Computed values

amorphous SiO2 with 4.1 OH per nm², carrying the product of O-H* + Mo(C6H6)2 → O-Mo(C6H6)(C6H6·H)*, reaction Mo(C6H6)(C6H6·H)* + H2 → Mo(C6H6·H)(H2)* + C6H6 (with further changes of bonds, with the co-reactant's H-H bond parted), 1.45 nm² cell, gas at 10 Pa by transition-state theory on ωB97M-V//r²SCAN+rVV10 (remark: not checked against measurements; a lower path may exist; from a constrained structure, not a true saddle; one patch of a glass that a learned potential made; other bonds change too; the precursor's own reaction is doubtful; the slab has a lower form; with estimated vibrations) -> log10 of the net rate per site in s⁻¹ at 150 °C, for this reaction in the absence of competing ones -11.1, log10 of the net rate per site in s⁻¹ at 250 °C, for this reaction in the absence of competing ones -8.4, log10 of the net rate per site in s⁻¹ at 350 °C, for this reaction in the absence of competing ones -6.5, log10 of the net rate per site in s⁻¹ at 450 °C, for this reaction in the absence of competing ones -5.1